Computed values

amorphous phase of InGaZnO4 (270 K/ps quench), O atom (bonded to 3 In and 1 Zn; 3.53 Å from the defect) at interstitial H (charge -1; as a hydroxyl; nearest metals Zn at 2.5 Å, In at 2.5 Å, In at 2.7 Å, Zn at 2.7 Å and Zn at 2.8 Å); HSE06 on r²SCAN geometries (remark: such values missed their lab check; a learned potential made the glass; the structure isn't a minimum in HSE06; it may ionize in a larger cell; metals trap two of the electrons, and in HSE06 such forms are almost never as stable as charge +1; includes a lasting rearrangement of the glass); ¹⁷O QCC (C_Q) 2.62 MHz